First-principles data

[transition-state theory on r2SCAN+rVV10] unpassivated Au(111) surface, reaction WF6 → WF5* + F* (dissociative adsorption), 1.16 nm² cell (remark: this method missed its lab check on barriers): log k (base 10, s⁻¹) referenced to the adsorbed state, T = 300 °C = -5.1, log k (base 10, s⁻¹) referenced to the adsorbed state, T = 400 °C = -2.5
[transition-state theory on rev-vdW-DF2//r2SCAN+rVV10] otherwise clean (2×4)-reconstructed (001) surface of InP with mixed dimers, reaction C(CH3)3* → H* + CH2C(CH3)2(g) (β-hydride elimination; the group's β H atom goes to a surface P atom that is bonded to its site) at the two atoms of one dimer (In-C(CH3)3 and bare P), 2.77 nm² cell (remark: not checked against measurements): log10 k (k in s⁻¹) at 400 °C = 5.1, log10 k (k in s⁻¹) at 550 °C = 6.5, log10 k (k in s⁻¹) at 700 °C = 7.6
[transition-state theory on RPBE//r2SCAN+rVV10] amorphous Si3N4 with 4.3 F and 4.3 NH per nm², etch step (*N)SiF3 + Cl(g) → *N• + SiClF3(g) (Cl• breaking the last Si-N back bond, from the Si side; once the site has reacted with 2 HF), at a site where one Si atom starts bonded to F at 1.57, F at 1.58, F at 1.58, N at 1.67 Å, 1.16 nm² cell (remark: r2SCAN+rVV10 missed its lab check on barriers; a higher saddle may lie on the way; its edge-sharing tetrahedra may be unusually reactive; one patch of a glass that a learned potential made; one site of one small amorphous model; semilocal DFT tends to lower or remove radicals' barriers; the surface is metastable, as it has a lower form): common logarithm of the elementary-step rate constant in s⁻¹ at 25 °C, referenced to the adsorbed state = 1.3, common logarithm of the elementary-step rate constant in s⁻¹ at 250 °C, referenced to the adsorbed state = 6.2, common logarithm of the elementary-step rate constant in s⁻¹ at 600 °C, referenced to the adsorbed state = 8.8
[transition-state theory on HSE06-D3(BJ)//r2SCAN+rVV10] otherwise H-covered Si(001) with a (2×1) reconstruction, reaction P(SiH3)3(g) → P(SiH3)2* + SiH3* (dissociative adsorption) at neighbouring atoms of two dimers in one row (bare Si and bare Si), 2.36 nm² cell (remark: r2SCAN+rVV10 missed its lab check on barriers; a lower path may exist): log k (base 10, s⁻¹) referenced to the adsorbed state, T = 400 °C = 11.9, log k (base 10, s⁻¹) referenced to the adsorbed state, T = 600 °C = 12.1, log k (base 10, s⁻¹) referenced to the adsorbed state, T = 800 °C = 12.2, log k (base 10, s⁻¹) referenced to the adsorbed state, T = 1000 °C = 12.2
[transition-state theory on RPBE//r2SCAN+rVV10] amorphous SiO₂ with a surface concentration of 1.4 free –OH sites/nm², etch step (*O)3Si(OH) + HF(g) → (*O)2SiF(OH) + *OH (HF breaking the Si-O back bond), at the Si that starts bonded to O at 1.62, O at 1.63, O at 1.65 and O at 1.66 Å, whose 1.66 Å bond breaks, 1.45 nm² cell (remark: r2SCAN+rVV10 missed its lab check on barriers; one patch of a glass that a learned potential made; one site of one small amorphous model; the surface is metastable, as it has a lower form): decadic logarithm of the barrier-crossing rate constant in s⁻¹ from the adsorbed state at 25 °C = -3.6
[transition-state theory on rev-vdW-DF2//r2SCAN+rVV10] unpassivated Pt(111) surface, reaction NMe2* + H* → HNMe2 (ligand's removal by adsorbed hydrogen; following HNMe2 → NMe2* + H*), 1.07 nm² cell (remark: not checked against measurements; its electronic state is in doubt; the products lie above the transition state): log10 k (k in s⁻¹) at 100 °C = 6.9, log10 k (k in s⁻¹) at 200 °C = 8.3, log10 k (k in s⁻¹) at 300 °C = 9.3, log10 k (k in s⁻¹) at 400 °C = 10.0
[transition-state theory on ωB97M-V//r2SCAN+rVV10] β-ZrF₄(100) plus one ZrF₄ formula unit, ligand transfer F* + AlCl(CH3)2 → Cl* + AlF(CH3)2, which hands Cl to the added Zr atom (originally bonded to 6 F), 1.54 nm² cell (remark: r2SCAN+rVV10 missed its lab check on barriers; a higher saddle may lie on the way; a lower path may exist; the products lie above the transition state; the saddle may be that of another motion): common logarithm of the elementary-step rate constant in s⁻¹ at 150 °C, referenced to the adsorbed state = 7.8, common logarithm of the elementary-step rate constant in s⁻¹ at 250 °C, referenced to the adsorbed state = 8.8, common logarithm of the elementary-step rate constant in s⁻¹ at 350 °C, referenced to the adsorbed state = 9.5
[transition-state theory on HSE06-D3(BJ)//r2SCAN+rVV10] hydroxylated wurtzite ZnO(0001) with 5.6 bridging OH/nm², reaction O-In(NMe2)2* + H2O → O-In(NMe2)(OH)* + HNMe2 (co-reactant's ligand exchange; following O-H* + In(NMe2)3 → O-In(NMe2)2* + HNMe2; the grafted In is bonded to one O and one OH of the surface), 1.08 nm² cell (remark: r2SCAN+rVV10 missed its lab check on barriers; a barrierless path may exist; the polar slab has an unscreened field; the products lie above the transition state; the reference surface relaxed to a lower form): common logarithm of the rate constant in s⁻¹ for going from an intermediate over the barrier at 100 °C = 10.8, common logarithm of the rate constant in s⁻¹ for going from an intermediate over the barrier at 200 °C = 11.3, common logarithm of the rate constant in s⁻¹ for going from an intermediate over the barrier at 300 °C = 11.6, common logarithm of the rate constant in s⁻¹ for going from an intermediate over the barrier at 400 °C = 11.9
[transition-state theory on r2SCAN+rVV10] NH₂- and H-covered AlN(101̄0), each outermost Al bearing one NH₂ and each outermost N one H, reaction N-H* + N-Ta(NH2)4* → (N)2Ta(NH2)3* + NH3 (condensation; following N-H* + TaCl5 → N-TaCl4* + HCl and then N-TaCl4* + NH3 → N-TaCl3(NH2)* + HCl and then N-TaCl3(NH2)* + NH3 → N-TaCl2(NH2)2* + HCl and then N-TaCl2(NH2)2* + NH3 → N-TaCl(NH2)3* + HCl and then N-TaCl(NH2)3* + NH3 → N-Ta(NH2)4* + HCl; the grafted Ta is bonded to one N of the surface), 0.93 nm² cell (remark: not checked against measurements; a surface group had already gained or lost an atom, unlike in the equation; the products lie above the transition state; the starting fragment isn't quite the equation's): common logarithm of the rate constant in s⁻¹ for going from an intermediate over the barrier at 100 °C = 6.7, common logarithm of the rate constant in s⁻¹ for going from an intermediate over the barrier at 200 °C = 8.0, common logarithm of the rate constant in s⁻¹ for going from an intermediate over the barrier at 300 °C = 8.8, common logarithm of the rate constant in s⁻¹ for going from an intermediate over the barrier at 400 °C = 9.4
[transition-state theory on rev-vdW-DF2//r2SCAN+rVV10] otherwise H-covered Si(001)-2×1, with its top layer of Ge, reaction GeH2C4H9* → GeH3* + CH2C(CH3)2(g) (β-hydride elimination; the group's β H atom goes to the Ge atom that bore the alkyl) at the two atoms of one dimer (Ge-GeH2C4H9 and Ge-H), 2.36 nm² cell (remark: not checked against measurements): log₁₀ k at 400 °C (barrier crossing, k in s⁻¹) = -9.0, log₁₀ k at 600 °C (barrier crossing, k in s⁻¹) = -3.8, log₁₀ k at 800 °C (barrier crossing, k in s⁻¹) = -0.5, log₁₀ k at 1000 °C (barrier crossing, k in s⁻¹) = 1.7
[transition-state theory on HSE06-D3(BJ)//r2SCAN+rVV10] non-crystalline Si₂N₂O with functional groups at areal densities of 1.7 nm⁻² (NH₂), 3.4 nm⁻² (OH) and 3.4 nm⁻² (NH), etch step (*NH)2(*O)Si(OH) + H2O(g) + H2O(g) → (*NH)(*O)Si(OH)2 + *NH2 + H2O(g) (H2O breaking the Si-N back bond, with a second H2O as the proton's relay), at the Si that starts bonded to O at 1.62, O at 1.66, N at 1.70 and N at 1.73 Å, whose 1.73 Å bond breaks, 1.18 nm² cell (remark: r2SCAN+rVV10 missed its lab check on barriers; its edge-sharing tetrahedra may be unusually reactive; one patch of a glass that a learned potential made; one site of one small amorphous model; the surface is metastable, as it has a lower form): decadic logarithm of the barrier-crossing rate constant in s⁻¹ from the adsorbed state at 25 °C = -12.4, decadic logarithm of the barrier-crossing rate constant in s⁻¹ from the adsorbed state at 250 °C = -2.5, decadic logarithm of the barrier-crossing rate constant in s⁻¹ from the adsorbed state at 600 °C = 2.7
[transition-state theory on RPBE//r2SCAN+rVV10] Mo(110) with 8.0×10¹⁴ F/cm² on its terrace, etch step *MoF5 + *F → MoF6(g) (the Mo is an adatom, and takes F from the terrace), 1.12 nm² cell (remark: not checked against measurements; a higher saddle may lie on the way; a lower path may exist; the products lie above the transition state; the saddle may be that of another motion): log10 k for crossing the barrier at 25 °C (k in s⁻¹) = -12.0, log10 k for crossing the barrier at 250 °C (k in s⁻¹) = -1.7, log10 k for crossing the barrier at 600 °C (k in s⁻¹) = 3.8
[transition-state theory on HSE06-D3(BJ)//r2SCAN+rVV10] Ge(111) with a single hydrogen atom chemisorbed on each first-layer germanium atom, etch step (*Ge)GeH2(OH) → *GeH + GeH(OH)(g) (GeH(OH) leaving), 1.25 nm² cell (remark: r2SCAN+rVV10 missed its lab check on barriers): log₁₀ k at 25 °C (barrier crossing, k in s⁻¹) = -14.8, log₁₀ k at 250 °C (barrier crossing, k in s⁻¹) = -2.3, log₁₀ k at 600 °C (barrier crossing, k in s⁻¹) = 4.4
[transition-state theory on HSE06-D3(BJ)//r2SCAN+rVV10] hydroxylated TiO₂ (anatase) (001), 4.7 terminal OH/nm^2, reaction O-TiF3* + H2O → O-TiF2(OH)* + HF (co-reactant's ligand exchange; following O-H* + TiF4 → O-TiF3* + HF; the grafted Ti is bonded to one O and one OH of the surface), 1.28 nm² cell (remark: r2SCAN+rVV10 missed its lab check on barriers; the products lie above the transition state): log k (base 10, s⁻¹) referenced to the adsorbed state, T = 300 °C = 5.6, log k (base 10, s⁻¹) referenced to the adsorbed state, T = 400 °C = 6.6
[transition-state theory on r2SCAN+rVV10] hydroxylated monoclinic HfO2(-111), with 2.3 terminal OH and 2.3 bridging OH per nm², reaction O-H* + ZrCl4 → O-ZrCl3* + HCl (first ligand exchange), 1.31 nm² cell (remark: this method missed its lab check on barriers; a lower path may exist; other bonds change too; the products lie above the transition state): log k (base 10, s⁻¹) referenced to the adsorbed state, T = 100 °C = -1.2, log k (base 10, s⁻¹) referenced to the adsorbed state, T = 200 °C = 1.8, log k (base 10, s⁻¹) referenced to the adsorbed state, T = 300 °C = 3.7, log k (base 10, s⁻¹) referenced to the adsorbed state, T = 400 °C = 5.1
[transition-state theory on HSE06-D3(BJ)//r2SCAN+rVV10] otherwise clean Ge(111)-2×2 with adatoms, reaction F* + H* → HF(g) (recombinative desorption) at an adatom and the nearest rest atom (Ge-F and Sn-H), 1.66 nm² cell (remark: r2SCAN+rVV10 missed its lab check on barriers): log10 k (k in s⁻¹) at 300 °C = 2.1, log10 k (k in s⁻¹) at 400 °C = 3.7, log10 k (k in s⁻¹) at 500 °C = 5.0